Computed values

[DFT (r2SCAN)] low-density amorphous InGaZnO4 (5.53 g/cm³), Ga atom (bonded to 4 O; 3.91 Å from the defect) at interstitial H (charge +1; as a hydroxyl; nearest metals In at 2.6 Å, In at 2.6 Å, Ga at 2.8 Å, Zn at 3.1 Å and In at 3.1 Å) (remark: such values missed their lab check; a learned potential made the glass; includes a lasting rearrangement of the glass): quadrupole coupling C_Q of ⁷¹Ga = -14.3 MHz, field-gradient asymmetry η = 0.60